{"formula": "TiN", "sg": "No. 225", "case": "cleavage along a (100) plane doped with B at N sites, B coverage 2.79 nm⁻², i.e. 1 per 4 surface primitive cells, neutral supercell, 2.12 Å interplanar spacing at the cut, both fracture faces terminated by Ti and N", "xc": "r²SCAN", "remark": "not checked against measurements", "W_sep(with B) − W_sep(pure) per B atom for rigid cleavage [eV]": 0.14, "peak tensile stress in unrelaxed cleavage [GPa]": 31.4, "relative change in peak traction with respect to the pure crystal [%]": -1.9}